{"formula": "amorphous ternary oxide containing indium and gallium in a mole ratio of 1 to 2", "case": "O atom (bonded to 1 In and 2 Ga; 3.05 Å from the defect) at an O vacancy (charge +2; the missing O was bonded to 3 In and 1 Ga; nearest metals In at 2.3 Å, In at 2.3 Å, Ga at 2.5 Å, In at 2.9 Å and Ga at 3.6 Å)", "xc": "LAK on r2SCAN geometries", "remark": "such values missed their lab check; a learned potential made the glass; includes a lasting rearrangement of the glass", "quadrupole coupling C_Q of ¹⁷O [MHz]": 4.99}
{"formula": "amorphous multicomponent oxide with In, Ga and Zn cations in a mole ratio of 3:1:1", "case": "O atom (bonded to 3 In at 2.08 to 2.26 Å), defect-free, quenched sample 5", "xc": "DFT (r2SCAN)", "remark": "such values missed their lab check; a learned potential made the glass", "quadrupole coupling C_Q of ¹⁷O [MHz]": -4.01, "field-gradient asymmetry η": 0.79}
{"formula": "amorphous ternary oxide containing gallium and zinc in a mole ratio of 5 to 1", "case": "O atom (bonded to 1 Ga and 2 Zn at 1.81 to 2.13 Å), defect-free, quenched sample 5", "xc": "DFT (r2SCAN)", "remark": "such values missed their lab check; a learned potential made the glass", "quadrupole coupling C_Q of ¹⁷O [MHz]": 4.86, "field-gradient asymmetry η": 0.73}
{"formula": "amorphous multicomponent oxide with In, Ga and Zn cations in a mole ratio of 1:4:1", "case": "O atom (bonded to 1 In and 2 Ga; 3.60 Å from the defect) at interstitial H (charge +1; as a hydroxyl; nearest metals Zn at 2.4 Å, Ga at 2.6 Å, In at 2.7 Å, Ga at 2.9 Å and Ga at 3.3 Å)", "xc": "HSE06 on r2SCAN geometries", "remark": "such values missed their lab check; a learned potential made the glass", "quadrupole coupling C_Q of ¹⁷O [MHz]": 6.23}
{"formula": "amorphous ternary oxide containing indium and gallium in a mole ratio of 3 to 1", "case": "O atom (bonded to 4 In; 2.94 Å from the defect) at interstitial H (charge -1; as a hydroxyl; nearest metals In at 2.6 Å, In at 2.6 Å, In at 3.0 Å, In at 3.0 Å and Ga at 3.2 Å)", "xc": "DFT (r2SCAN)", "remark": "such values missed their lab check; a learned potential made the glass; it may ionize in a larger cell; metals trap two of the electrons, and in HSE06 such forms are almost never as stable as charge +1; includes a lasting rearrangement of the glass", "quadrupole coupling C_Q of ¹⁷O [MHz]": -2.21, "field-gradient asymmetry η": 0.76}
{"formula": "amorphous In-Zn oxide (In:Zn = 1:3)", "case": "O atom (bonded to 2 In and 1 Zn; 3.10 Å from the defect) at an O vacancy (charge 0; the missing O was bonded to 1 In and 3 Zn; nearest metals Zn at 1.6 Å, Zn at 1.8 Å, Zn at 1.8 Å, In at 2.6 Å and Zn at 3.1 Å)", "xc": "LAK on r2SCAN geometries", "remark": "such values missed their lab check; a learned potential made the glass", "quadrupole coupling C_Q of ¹⁷O [MHz]": 5.82}
{"formula": "amorphous ternary oxide containing indium and zinc in a mole ratio of 1 to 2", "case": "O atom (bonded to 1 In and 3 Zn at 1.94 to 2.22 Å), defect-free, quenched sample 7", "xc": "DFT (r2SCAN)", "remark": "such values missed their lab check; a learned potential made the glass", "quadrupole coupling C_Q of ¹⁷O [MHz]": 3.87, "field-gradient asymmetry η": 0.36}
{"formula": "amorphous ternary oxide containing indium and gallium in a mole ratio of 2 to 1", "case": "O atom (bonded to 2 In and 1 Ga; 3.19 Å from the defect) at an O vacancy (charge 0; the missing O was bonded to 1 In and 2 Ga; nearest metals In at 1.8 Å, Ga at 1.8 Å, Ga at 2.7 Å, Ga at 3.0 Å and In at 3.6 Å)", "xc": "LAK on r2SCAN geometries", "remark": "such values missed their lab check; a learned potential made the glass; the structure isn't a minimum in HSE06; it may ionize in a larger cell; the sign means little, as η is near 1", "quadrupole coupling C_Q of ¹⁷O [MHz]": 4.44}
{"formula": "amorphous multicomponent oxide with In, Ga and Zn cations in a mole ratio of 1:2:1", "case": "O atom (bonded to 2 Ga and 1 Zn; 2.90 Å from the defect) at an O vacancy holding one H (charge +1; as H on metal; the missing O was bonded to 2 In and 1 Ga; nearest metals Ga at 1.9 Å, In at 2.3 Å, In at 2.3 Å, Zn at 3.0 Å and In at 3.7 Å)", "xc": "LAK on r2SCAN geometries", "remark": "such values missed their lab check; a learned potential made the glass", "quadrupole coupling C_Q of ¹⁷O [MHz]": -4.60}
{"formula": "amorphous multicomponent oxide with In, Ga and Zn cations in a mole ratio of 1:3:6", "case": "O atom (neighbours Ga at 1.80 Å (which has 4 O), Zn at 1.90 Å (4 O), Zn at 1.97 Å (5 O); 3.32 Å from the defect) at an O vacancy holding one H (charge +1; as H on metal; the missing O was bonded to 1 Ga and 3 Zn; nearest metals Zn at 1.6 Å, Ga at 2.3 Å, Zn at 2.5 Å, Ga at 3.0 Å and Zn at 3.2 Å)", "xc": "LAK on r2SCAN geometries", "remark": "such values missed their lab check; a learned potential made the glass", "quadrupole coupling C_Q of ¹⁷O [MHz]": 5.12, "field-gradient asymmetry η": 0.14}
{"formula": "amorphous ternary oxide containing gallium and zinc in a mole ratio of 2 to 1", "case": "O atom (bonded to 1 Ga and 3 Zn at 1.93 to 2.09 Å), defect-free, quenched sample 8", "xc": "DFT (r2SCAN)", "remark": "such values missed their lab check; a learned potential made the glass", "quadrupole coupling C_Q of ¹⁷O [MHz]": -1.41, "field-gradient asymmetry η": 0.82}
{"formula": "amorphous ternary oxide containing indium and gallium in a mole ratio of 1 to 1", "case": "O atom (bonded to 3 Ga; 1.66 Å from the defect) at interstitial H (charge -1; as a hydroxyl; nearest metals Ga at 2.4 Å, In at 2.5 Å, In at 2.6 Å, Ga at 2.6 Å and Ga at 2.8 Å)", "xc": "LAK on r2SCAN geometries", "remark": "such values missed their lab check; a learned potential made the glass; it may ionize in a larger cell; metals trap two of the electrons, and in HSE06 such forms are almost never as stable as charge +1; includes a lasting rearrangement of the glass", "quadrupole coupling C_Q of ¹⁷O [MHz]": 4.55}
{"formula": "amorphous ternary oxide containing indium and gallium in a mole ratio of 1 to 5", "case": "O atom (bonded to 1 In and 2 Ga; 2.44 Å from the defect) at interstitial H (charge -1; as H on metal; nearest metals Ga at 1.7 Å, Ga at 1.8 Å, Ga at 2.7 Å, Ga at 3.2 Å and Ga at 3.2 Å)", "xc": "DFT (r2SCAN)", "remark": "such values missed their lab check; a learned potential made the glass; usually not the lowest form at this charge", "quadrupole coupling C_Q of ¹⁷O [MHz]": 5.61, "field-gradient asymmetry η": 0.32}
{"formula": "amorphous In-Zn oxide (In:Zn = 1:5)", "case": "O atom (bonded to 2 In and 3 Zn; 3.92 Å from the defect) at interstitial H (charge +1; as a hydroxyl; nearest metals Zn at 2.3 Å, Zn at 2.4 Å, In at 2.5 Å, In at 2.7 Å and Zn at 2.9 Å)", "xc": "DFT (r2SCAN)", "remark": "such values missed their lab check; a learned potential made the glass; the sign means little, as η is near 1", "quadrupole coupling C_Q of ¹⁷O [MHz]": 0.97, "field-gradient asymmetry η": 0.95}
{"formula": "amorphous multicomponent oxide with In, Ga and Zn cations in a mole ratio of 1:3:2", "case": "O atom (bonded to 1 In and 2 Ga at 1.87 to 2.09 Å), defect-free, quenched sample 8", "xc": "HSE06 on r2SCAN geometries", "remark": "such values missed their lab check; a learned potential made the glass", "quadrupole coupling C_Q of ¹⁷O [MHz]": 5.93}
{"formula": "amorphous multicomponent oxide with In, Ga and Zn cations in a mole ratio of 3:2:1", "case": "O atom (bonded to 2 In and 1 Ga; 3.81 Å from the defect) at an O vacancy holding two H (charge 0; as two H on metals; the missing O was bonded to 1 In, 1 Ga and 1 Zn; nearest metals Ga at 1.8 Å, Zn at 1.9 Å, In at 2.2 Å, Ga at 3.2 Å and Ga at 3.5 Å)", "xc": "LAK on r2SCAN geometries", "remark": "such values missed their lab check; a learned potential made the glass", "quadrupole coupling C_Q of ¹⁷O [MHz]": 4.47}
{"formula": "amorphous form of In2O3", "case": "O atom (bonded to 4 In; 2.91 Å from the defect) at interstitial H (charge -1; as a hydroxyl; nearest metals In at 2.6 Å, In at 2.7 Å, In at 2.7 Å, In at 2.8 Å and In at 2.9 Å)", "xc": "DFT (r2SCAN)", "remark": "such values missed their lab check; a learned potential made the glass; it may ionize in a larger cell; metals trap two of the electrons, and in HSE06 such forms are almost never as stable as charge +1; includes a lasting rearrangement of the glass", "quadrupole coupling C_Q of ¹⁷O [MHz]": -2.76, "field-gradient asymmetry η": 0.89}
{"formula": "amorphous ternary oxide containing gallium and zinc in a mole ratio of 1 to 2", "case": "O atom (neighbours Zn at 1.81 Å (which has 3 O), Ga at 1.86 Å (4 O), Zn at 1.99 Å (4 O); 2.44 Å from the defect) at an O vacancy (charge +2; the missing O was bonded to 1 Ga and 3 Zn; nearest metals Ga at 2.1 Å, Zn at 2.4 Å, Zn at 2.4 Å, Zn at 2.6 Å and Zn at 3.3 Å)", "xc": "DFT (r2SCAN)", "remark": "such values missed their lab check; a learned potential made the glass; includes a lasting rearrangement of the glass", "quadrupole coupling C_Q of ¹⁷O [MHz]": 4.70, "field-gradient asymmetry η": 0.48}
{"formula": "amorphous multicomponent oxide with In, Ga and Zn cations in a mole ratio of 5:1:3", "case": "O atom (bonded to 3 In and 1 Zn at 2.00 to 2.25 Å), defect-free, quenched sample 5", "xc": "DFT (r2SCAN)", "remark": "such values missed their lab check; a learned potential made the glass", "quadrupole coupling C_Q of ¹⁷O [MHz]": 4.81, "field-gradient asymmetry η": 0.50}
{"formula": "amorphous In-Ga-Zn oxide (In:Ga:Zn = 4:1:1)", "case": "O atom (bonded to 2 In and 1 Ga; 3.72 Å from the defect) at an O vacancy (charge 0; the missing O was bonded to 4 In; nearest metals In at 1.8 Å, In at 2.0 Å, In at 2.4 Å, In at 2.7 Å and In at 3.6 Å)", "xc": "HSE06 on r2SCAN geometries", "remark": "such values missed their lab check; a learned potential made the glass; it may ionize in a larger cell", "quadrupole coupling C_Q of ¹⁷O [MHz]": 5.75}
{"formula": "amorphous InGaZnO4 with a low mass density of 5.53 g cm⁻³", "case": "O atom (neighbours Ga at 1.93 Å (which has 4 O), Zn at 2.01 Å (4 O), Zn at 2.08 Å (4 O), In at 2.18 Å (5 O); 2.56 Å from the defect) at an O vacancy holding two H (charge 0; as two H on metals; the missing O was bonded to 3 In and 1 Ga; nearest metals Ga at 1.9 Å, In at 2.3 Å, In at 2.4 Å, In at 2.8 Å and Zn at 3.3 Å)", "xc": "HSE06 on r2SCAN geometries", "remark": "such values missed their lab check; a learned potential made the glass; includes a lasting rearrangement of the glass; the sign means little, as η is near 1", "quadrupole coupling C_Q of ¹⁷O [MHz]": -2.36, "field-gradient asymmetry η": 0.95}
{"formula": "amorphous multicomponent oxide with In, Ga and Zn cations in a mole ratio of 2:1:2", "case": "O atom (bonded to 1 In and 2 Ga; 3.81 Å from the defect) at interstitial H (charge +1; as a hydroxyl; nearest metals Ga at 2.5 Å, Ga at 2.5 Å, Zn at 2.6 Å, In at 2.7 Å and In at 2.7 Å)", "xc": "LAK on r2SCAN geometries", "remark": "such values missed their lab check; a learned potential made the glass; includes a lasting rearrangement of the glass", "quadrupole coupling C_Q of ¹⁷O [MHz]": 4.36}
{"formula": "amorphous ternary oxide containing indium and zinc in a mole ratio of 5 to 1", "case": "O atom (bonded to 4 In at 2.17 to 2.43 Å), defect-free, quenched sample 6", "xc": "HSE06 on r2SCAN geometries", "remark": "such values missed their lab check; a learned potential made the glass", "quadrupole coupling C_Q of ¹⁷O [MHz]": 2.94}
{"formula": "amorphous multicomponent oxide with In, Ga and Zn cations in a mole ratio of 3:1:2", "case": "O atom (bonded to 3 In; 2.45 Å from the defect) at an O vacancy holding one H (charge +1; as H on metal; the missing O was bonded to 3 In and 1 Ga; nearest metals Ga at 1.9 Å, In at 2.2 Å, In at 2.3 Å, In at 2.7 Å and Zn at 3.0 Å)", "xc": "HSE06 on r2SCAN geometries", "remark": "such values missed their lab check; a learned potential made the glass", "quadrupole coupling C_Q of ¹⁷O [MHz]": 5.04}